First-principles data

Q: What does r2SCAN+rVV10 give for a neutral S vacancy (4-fold site) in Hf4AuS8 (space group I-4m2) (26-atom cell)?
A: The density of states within about 0.4 eV of the Fermi energy is 0.311 states/eV per atom.

Q: What does GGA-PBEsol give for orthorhombic Hf6Re2WPt3 (space group Cmmm)?
A: The density of states within about 0.4 eV of the Fermi energy is 0.534 states/eV per atom, the shear modulus (VRH average) is 81.16 GPa, the Young's modulus E in the Hill approximation is 215.2 GPa, the maximum zone-centre phonon frequency ω_max of the modelled cell is 193.3 cm^-1, the alloy formation enthalpy from the P4/mmm parent compounds Hf2RePt and Hf2WPt is -2.634 meV/atom and the Poisson's ratio from the Hill-averaged bulk and shear moduli is 0.326.